| crystal | space group | case | method | mean density of states in a window of roughly ±0.4 eV centred on E_F [states/eV per atom] |
|---|---|---|---|---|
| NbRu2Al | Fm-3m | Ta substituting for Nb, 1 in 8 | PBE | 0.117 |